When the (105) surface of tetragonal Y$_2$PbO$_2$ (I4/mmm, no. 139) is calculated with r²SCAN, the electron work function is 3.43 eV.

We ran r²SCAN on the (101) surface of orthorhombic PtSbAs (Pnma, no. 62) and found that its electron work function is 4.87 eV.

We ran r²SCAN on the (111) surface of orthorhombic Hf$_3$Sc$_2$B$_2$C$_4$ (Cmcm, no. 63) and found that its electron work function is 3.57 eV.

We ran r²SCAN on the (111) surface of orthorhombic ThSi (Cmcm, no. 63) and found that its electron work function is 3.42 eV.